First-principles data

diamond-cubic Ge, complex of a germanium vacancy and the fluorine interstitial by hybrid DFT (HSE06) (remark: another spin is within 0.1 eV) => total spin moment for q = -1 2 μB
wurtzite GaN (P63mc), In on Ga's site next to Sn on Ga's site by hybrid DFT (HSE06) => total spin moment for q = +1 0 μB
h-BN, boron–nitrogen divacancy by hybrid DFT (HSE06) (remark: the host may rearrange around v_B–v_N(+2)) => total spin moment for q = +2 2 μB
c-Si, substitutional aluminum dopant by hybrid DFT (HSE06) => total spin moment for q = -1 0 μB